Simulation summary

AM05 gives Hf2ZrCN2 (P-3m1) a density of states within about 0.4 eV of the Fermi level of 0.284 states/eV per atom.
WC gives Nb4W4Al23Zn (I4/mmm) a density of states within about 0.4 eV of the Fermi level of 0.352 states/eV per atom.
vdW-DF-cx predicts that GeSi2C2Sn (P3m1) has a density of states within about 0.4 eV of the Fermi level of 0.112 states/eV per atom.
DFT (PBEsol) gives GeSi4C4Sn (R3m) a density of states within about 0.4 eV of the Fermi level of 0.143 states/eV per atom.
DFT (r2SCAN) predicts that ordered PtGe0.25Si0.75 (Pm) has a density of states within about 0.4 eV of the Fermi level of 0.238 states/eV per atom.
DFT (PBEsol) predicts that a neutral V_{Ti} center in cubic Laves phase TiCo2 (24-atom cell) has a density of states within about 0.4 eV of the Fermi level of 1.404 states/eV per atom.
r2SCAN+SOC predicts that a Bi_{Ge} center (site 1 of 2) in ordered TiGe0.5Si1.5 (P2) (1 in 6) has a density of states within about 0.4 eV of the Fermi level of 0.328 states/eV per atom.
DFT (PBE) gives F substituting for N (next to 3 Nb and 3 Ta) in TaNb2N3 (P21/m) (16.7% F) a density of states within about 0.4 eV of the Fermi level of 0.427 states/eV per atom.
DFT (LDA) gives Mo3ReS8 (Pmm2) (remark: doubtful: the average over energy may be far from the value at the Fermi level itself, and can even change the other way) a density of states within about 0.4 eV of the Fermi level of 0.277 states/eV per atom.
DFT (PBEsol) predicts that an In_{Al} center (3-fold site) in Ba5Al5Pb (P-6m2) (1 in 15) has a density of states within about 0.4 eV of the Fermi level of 0.508 states/eV per atom.
TPSS gives TaNbN (P31m) a density of states within about 0.4 eV of the Fermi level of 0.384 states/eV per atom.
r2SCAN+rVV10 gives a Sb_{Bi} center in Li2MgBi (P4/mmm) (1 in 8) (remark: doubtful) a density of states within about 0.4 eV of the Fermi level of 0.213 states/eV per atom.
DFT (PBEsol) gives a neutral Cu_{i} center in SnC (tin carbide) (R3m) (32-atom cell) a density of states within about 0.4 eV of the Fermi level of 0.135 states/eV per atom.
vdW-DF gives a Sb_{Te} center (site 3 of 5) in W2Mo2Se3Te5 (Pm) (20% Sb) a density of states within about 0.4 eV of the Fermi level of 0.390 states/eV per atom.
DFT (PBEsol) gives Al substituting for Si in MnP-type NiSi (Pnma) (1 in 16) a density of states within about 0.4 eV of the Fermi level of 0.257 states/eV per atom.
DFT (PBEsol) gives Ag3Sb (Pmmn) (under +1% of biaxial strain in the (010) plane) a density of states within about 0.4 eV of the Fermi level of 0.268 states/eV per atom.
DFT (PBEsol) gives Ta substituting for Th in ThIr2 (Fd-3m) (1 in 8) a density of states within about 0.4 eV of the Fermi level of 0.879 states/eV per atom.
DFT (PBE) gives a S_{N} center in Ti2CN (R-3m) (1 in 7) a density of states within about 0.4 eV of the Fermi level of 0.333 states/eV per atom.
DFT (PBEsol) predicts that a neutral V_{Sb} center (8-fold site) in Hf2GaSb3 (P-4m2) (24-atom cell) has a density of states within about 0.4 eV of the Fermi level of 0.468 states/eV per atom.
optB88-vdW gives a Sn_{Sb} center in breithauptite (nickel antimonide) (P6_3/mmc) (1 in 16) a density of states within about 0.4 eV of the Fermi level of 0.541 states/eV per atom.
DFT (LDA) predicts that HfNbB4 (Immm) has a density of states within about 0.4 eV of the Fermi level of 0.240 states/eV per atom.
LDA (VWN) predicts that vanadium substituting for Ti (next to 3 C and 3 N) in Ti2HfCN2 (P3m1) (25% V) has a density of states within about 0.4 eV of the Fermi level of 0.399 states/eV per atom.
DFT (PBE) gives a Zn_{Ti} center in CsCl-type RuTi (6.25% Zn) a density of states within about 0.4 eV of the Fermi level of 0.302 states/eV per atom.
vdW-DF gives TaRe2 (I4/mmm) (remark: doubtful: the k-mesh, or the interpolation on it, may be too coarse) a density of states within about 0.4 eV of the Fermi level of 0.649 states/eV per atom.
DFT (PBE) predicts that Ge substituting for Sn in alpha-Sn (Fd-3m) (1 in 32) has a density of states within about 0.4 eV of the Fermi level of 0.103 states/eV per atom.
DFT (PBE) predicts that Ta3Nb3C4N2 (C2) has a density of states within about 0.4 eV of the Fermi level of 0.426 states/eV per atom and an energy of mixing from TaNbN2 and TaNbC2 in the C2 structure of -31.68 meV/atom.
DFT (PBE) gives a Nb_{Ti} center (next to 6 Se) in TiSeTe (P-6m2) (25% Nb) a density of states within about 0.4 eV of the Fermi level of 0.722 states/eV per atom.
DFT (PBE) gives a neutral N vacancy (site 1 of 4) in Nb3Mo5N8 (Pmm2) (32-atom cell) a density of states within about 0.4 eV of the Fermi level of 0.374 states/eV per atom.
DFT (PBEsol) gives a neutral Al_{Ti} center in TiV3Al2C2 (P3m1) (32-atom cell) a density of states within about 0.4 eV of the Fermi level of 0.489 states/eV per atom.
DFT (PBE) predicts that a neutral Ge_{Mo} center in MoGeSi (I4mm) (27-atom cell) has a density of states within about 0.4 eV of the Fermi level of 0.283 states/eV per atom.
DFT (PBE) predicts that a neutral V_{Ta} center (site 1 of 3) in TaC (tantalum carbide) (P6_3mc) (36-atom cell) has a density of states within about 0.4 eV of the Fermi level of 0.374 states/eV per atom.
DFT (LDA) predicts that Ta2MoC3 (C2/m) has a density of states within about 0.4 eV of the Fermi level of 0.392 states/eV per atom.